Calculated properties

compound; space group; case; method; remark; result; expt.
oxygen vacancy in 2:1:1 amorphous In-Ga-Zn oxide (In:Ga:Zn cation ratio); -; 171-atom cell, configuration 8; HISS; "a learned potential made the glass; not checked against measurements"; trap depth below E_C of the (+2/0) level, with the energetically preferred site taken for each charge -0.02 eV; -
a-SiO₂ with CH₃ bonded to surface Si at 4.1 groups/nm²; -; "S atom (in a molecule with no bond to the surface; bonded to 3 O and C) of intact adsorbed MeSO3H, adsorbate coverage of 0.69 per nm²"; PBEsol ΔSCF on r²SCAN+rVV10 geometries; "its lab check passed, but had no case like this; one small patch, and a learned potential made the glass"; E_B(S 2p3/2) (adsorbate-free surface E_vac = 0, calibrated to one experimental line) 172.88 eV; -
reduced-density amorphous InGaZnO₄ (ρ = 4.75 g cm⁻³); -; "Zn atom (with a share of the trapped electrons; neighbours O at 1.83 and 1.87 Å; nearest metal In at 2.59 Å; 2.25 Å from the defect) at an O vacancy (charge 0; the missing O was bonded to 2 In and 1 Zn; nearest metals In at 1.8 Å, Zn at 2.2 Å, In at 2.5 Å, Ga at 3.3 Å and In at 3.6 Å)"; r²SCAN; "such values missed their lab check; a learned potential made the glass; includes a lasting rearrangement of the glass; the sign means little, as η is near 1"; "⁶⁷Zn quadrupole coupling C_Q (eQV_zz/h) 43.8 MHz; EFG tensor asymmetry 0.92"; -
normally bonded Si-Si pair near the interface between SiO₂ and the (001) face of Si₀.₇₅Ge₀.₂₅ constrained to the Si in-plane lattice parameter; -; 1.6 Å into the Si0.75Ge0.25 from interface 1, total charge +1, reaction: Si-H-Si → Si-Si + H on a nearby anion; HISS; "one path at one site in one model; the products have a lower arrangement; not checked against measurements"; "energy of the transition state relative to the final state 1.12 eV; total-energy change from initial to final state 0.61 eV"; -
monoclinic ZrO2; P21/c; Al on Zr's site, charge 0, spin 1/2, about C1 symmetry, nucleus: O with 3 Zr at 2.05 to 2.20 Å, 2.77 Å from the atom with the most spin; r²SCAN on HSE06 geometries; "a lower, rearranged state exists; the sign means little, as η is near 1"; ¹⁷O quadrupole coupling constant 0.99 MHz; -
decomposition of adsorbed COH to adsorbed OH and adsorbed atomic carbon on Al-terminated Al₃Ti(110); -; -; harmonic transition-state theory on rev-vdW-DF2; this method missed its lab check on barriers; "base-10 logarithm of the forward reaction rate constant in s⁻¹ at 200 °C 8.8; base-10 logarithm of the forward reaction rate constant in s⁻¹ at 300 °C 9.4; base-10 logarithm of the forward reaction rate constant in s⁻¹ at 400 °C 9.9"; -
isolated neutral H–Si diatomic system; -; lowest-energy electronic solution found; scalar-relativistic r²SCAN; -; "highest occupied orbital eigenvalue ε_H at 0.25 Å -6.36 eV; highest occupied orbital eigenvalue ε_H at 0.3 Å -6.33 eV; highest occupied orbital eigenvalue ε_H at 0.35 Å -6.25 eV; highest occupied orbital eigenvalue ε_H at 0.4 Å -6.14 eV; highest occupied orbital eigenvalue ε_H at 0.45 Å -5.99 eV; highest occupied orbital eigenvalue ε_H at 0.5 Å -5.84 eV"; -
Rh; Fm-3m; (211) surface; rev-vdW-DF2; not checked against measurements; work function φ 5.1 eV; Rh (Fm-3m): work function = 4.98 eV (thermionic emission)
single copper adatom on two pseudomorphic layers of Rh on Cu(111); -; -; RPBE; "the same calculation in r2SCAN+rVV10 missed its lab check on metal adatoms; the adatom is partly embedded, or the surface buckles under it; probably depends on the cell's size; the added element's arrangement is assumed"; E_ad, free-atom reference (negative for exothermic adsorption) -2.601 eV; -
an isolated pair of neutral Si and Cd atoms; -; lowest electronic state found, head-on collision, by centre-of-mass energy; scalar-relativistic LDA; not checked against measurements; "closest-approach distance at 1000 eV 0.538 Å; closest-approach distance at 3000 eV 0.366 Å"; -
nitrogen atom replacing sulfur in a free-standing 2H-MoS₂ monolayer; -; -; r²SCAN+rVV10; not checked against measurements; neutral formation energy from N₂ gas and α-S 1.89 eV; -
amorphous indium gallium zinc oxide with an atomic ratio of In:Ga:Zn = 1:3:6; -; Zn atom (bonded to 4 O at 1.91 to 2.12 Å), defect-free, melt-quenched sample 1; r²SCAN with semicore states; "such values missed their lab check; a learned potential made the glass"; ⁶⁷Zn quadrupole coupling C_Q (eQV_zz/h) 22.9 MHz; -
*NH₂ → *NH + *H over Pt(111); -; -; rev-vdW-DF2; -; "transition-state N–H bond length for the bond being broken 1.42 Å; ν‡ (magnitude of the imaginary frequency, fixed slab) 1117 1/cm; Bader charge on the adsorbate in the transition state (net) -0.26 e; ΔZPE‡ (forward) -0.19 eV"; -
free-standing wurtzite (P6_3mc) AlN(0001) slab with 10 cation layers; -; pristine surface; r²SCAN on r²SCAN+rVV10 geometries; "not checked against measurements; unsure, as the film's gap is nearly or fully closed in r2SCAN+rVV10; includes the effect of the field from its faces' net charge"; "surface excess energy per unit area relative to the parent crystal, averaged over both sides 3.977 J/m²; E − E_bulk(wurtzite, P63mc) 413.7 meV per cation"; -
Pca2₁ HfO₂ with 12.5% Tm on cation sites, compensated by vacancies on 3.12% of O sites; -; at zero stress, single quasirandom Hf₂₈Tm₄O₆₂ supercell without domain walls, tensor axes: 1 long axis, 3 along P (P = 0 in fluorite); r²SCAN+rVV10; not checked against measurements; "piezoelectric stress coefficient e33 -0.68 C/m²; piezoelectric stress coefficient e31 -0.04 C/m²; piezoelectric stress coefficient e32 -1.05 C/m²; piezoelectric stress coefficient e15 0.25 C/m²; piezoelectric stress coefficient e24 0.67 C/m²"; -
clean (110) surface of tungsten; -; "reaction C2H3O2* + NH3 → AcOH + NH2* at a full inhibitor layer of acetic acid (bound by AcOH → C2H3O2* + ½ H2; 7.4 per nm²), 1.48 nm² slab cell, gas phase at 10 Pa"; transition-state theory on r²SCAN+rVV10; "this method missed its lab check on layers' densities and losses; the loss may only thin the layer"; "log10 of the site-normalized net reaction rate in s⁻¹ at 150 °C, with competing channels neglected -16.1; log10 of the site-normalized net reaction rate in s⁻¹ at 250 °C, with competing channels neglected -12.8; log10 of the site-normalized net reaction rate in s⁻¹ at 350 °C, with competing channels neglected -10.6; log10 of the site-normalized net reaction rate in s⁻¹ at 450 °C, with competing channels neglected -8.9"; -
an adlayer of atomic Si on Si-terminated TaSi2(10-12); -; 1.53 nm² cell; rev-vdW-DF2; lies above a mixture of thinner and denser layers in rev-vdW-DF2; "Φ at 2.0 adsorbates per nm² 4.92 eV; average QTAIM (Bader) charge per adsorbate at 2.0 nm⁻² -0.12 e"; -
the (30-32)[1-210] symmetric tilt grain boundary in hcp Os; -; -; RPBE; the same calculation in r2SCAN missed its lab check; grain boundary energy per unit area 1.925 J/m²; -
an α-In2Se3-type monolayer of Ga2Se3; -; at +2% biaxial strain, in a form with sixfold metals and the middle anion moved along a lattice vector, on the polar form's lattice; LDA; not checked against measurements; energy measured from that of the polar configuration 64.95 meV per 5-atom cell; -
Ge(100)-(2×1):Cl with one Cl on each dimer atom; -; etch step H(g) → H (on its neighbour Ge), with the surface's Ge-Ge parted (the first reaction of H• near the Ge-Ge back bond of (*Ge)2(*GeCl)GeCl), 1.28 nm² surface cell; r²SCAN+rVV10; the saddle may be that of another motion; "ZPE correction to E_a (from the adsorbed state) 0.00 eV; ZPE(TS) − ZPE(separated reactants) 0.03 eV"; -
magnesia (MgO); Fm-3m, no. 225; struck Mg lattice atom, single 97.2 eV recoil along [-0.1 0.11 -1] in a 184-atom cell at 0 K, 6-fold O coordination, launched 8° from the vector to a bonded neighbour, initial line of flight passing 0.3 Å from the O atom 2.1 Å ahead; RPBE on r²SCAN geometries; not checked against measurements; stored defect energy after relaxation 9.80 eV; -
wurtzite zinc(II) oxide; P6₃mc, no. 186; Er-for-Zn substitution, Δμ_Er = 0 eV, Δμ_Zn = 0 eV, relative to the elemental phases; r²SCAN with HSE06 band edges + a hydrogenic model with r²SCAN's band mass; "the guest's 4f shell is frozen; not checked against measurements"; formation energy at the VBM for charge state 0 -3.67 eV; -
Ti(NH₃)Cl₂(a) → Ti(NH₃)Cl(a) + Cl(a) on TiN(100)-N/Ti; -; -; harmonic transition-state theory on r²SCAN+rVV10//rev-vdW-DF2; "the same calculation in rev-vdW-DF2 missed its lab check on barriers; a lower minimum than the products' lies just after the saddle"; log10 of the reverse rate coefficient in s⁻¹ per surface site at 300 °C, for unit coverages of the reacting species 12.7; -
pristine molybdenum (110) substrate; -; "surface Mo atom (bonded to 10 Mo, and to O and N of the adsorbate; 0.1 Å above the adsorbate-free surface's top heavy atom) beside reacted N2O (split into N2 (on Mo) and O (on Mo)), adsorbate coverage of 0.89 per nm²"; r²SCAN+rVV10; other products may be lower; "d_min(Mo–Mo) 2.68 Å; d_max(Mo–Mo) 3.22 Å; length of the Mo-O bond to the adsorbed species 2.06 Å; length of the Mo-N bond to the adsorbed species 2.10 Å"; -
4-atom Al cluster on CH₃-terminated Si(111), with one CH₃ per top-layer Si atom; -; without surface reaction; rev-vdW-DF2; the same calculation in r2SCAN+rVV10 missed its lab check; energy of the heaped or upright form less the flat-lying form 0.09 eV; -
beta-silicon nitride; -; complex of a N vacancy and Si on the N site, N sites with 3 Si ligands, mean bond length 1.73 Å, and 3 Si ligands, mean bond length 1.74 Å, net spin moment 1 μB when the charge is +3 and 0 μB when it is +2; HSE06; the pair isn't bound at some charges; "mass-weighted displacement ΔQ between charge states +3 and +2 1.22 amu^½ Å; peak atomic displacement for the +3/+2 charge-state pair 0.13 Å"; -
amorphous indium gallium zinc oxide with an atomic ratio of In:Ga:Zn = 2:3:1; -; "H atom (no metal; nearest O at 2.27 and 2.44 Å; H at 0.748 Å) at an O vacancy holding two H (charge +1; as H2; the missing O was bonded to 1 In, 2 Ga and 1 Zn; nearest metals Ga at 2.1 Å, Ga at 2.3 Å, In at 2.4 Å, Zn at 2.8 Å and Ga at 3.4 Å)"; r²SCAN; "not checked against measurements; a learned potential made the glass; this form is never the stable one in HSE06"; "¹H isotropic hyperfine coupling constant 20.9 MHz; smallest-magnitude principal value of the ¹H hyperfine tensor 18.2 MHz; ¹H A-tensor principal value (middle by absolute value) 20.7 MHz; largest-magnitude principal value of the ¹H hyperfine tensor 23.9 MHz"; -
gas-phase reaction SiCl3(CH2CH2CH3) + SiH(NH2)3 → SiHCl2(CH2CH2CH3) + SiCl(NH2)3; -; "second reactant: a molecular model of a hydride on nitride; surface modeled: silicon nitride"; transition-state theory with Eckart tunneling on ωB97M-V//ωB97X-D3(BJ); not checked against measurements; "log10 of the bimolecular rate constant in cm³/(molecule·s) at 100 °C (high-pressure limit) -33.8; log10 of the bimolecular rate constant in cm³/(molecule·s) at 200 °C (high-pressure limit) -30.1; log10 of the bimolecular rate constant in cm³/(molecule·s) at 300 °C (high-pressure limit) -27.6; log10 of the bimolecular rate constant in cm³/(molecule·s) at 400 °C (high-pressure limit) -25.8"; -
gas-phase dissociation Ru(EtCp)(CO)⁻ → Ru(CO) + EtCp⁻; -; -; ωB97M-V//ωB97X-D3(BJ); not checked against measurements; energy of dissociation at 0 K 2.98 eV; -
reaction Ni(CH2CHCH2)* → Ni* + CH2CHCH2* on Ni-terminated δ-Ni2Si(100) (axes b < a < c); -; -; RPBE//rev-vdW-DF2; this method puts whole depositions too far uphill; reaction energy with each species adsorbed separately -0.12 eV; -
H₂ on the Al/Ir-terminated (110) surface of IrAl; -; -; r²SCAN+rVV10//rev-vdW-DF2; the same calculation in rev-vdW-DF2 missed its lab check; ΔE_ads (negative for stable adsorption) -0.04 eV; -
gas-phase dissociative ionization e⁻ + GeMe3(dmae) → GeMe3 + dmae⁺ (rearranged) + 2 e⁻; -; dmae: 2-dimethylaminoethoxo; ωB97M-V//ωB97X-D3(BJ); not checked against measurements; thermochemical threshold at 0 K 8.86 eV; -